Compound  Symmetry  Theory  Remark  Energy of mixing from AgCd and AgLi in the Pm-3m structure [meV/atom]
Ag3LiCd2  P-3m1  LDA  doubtful  -26.13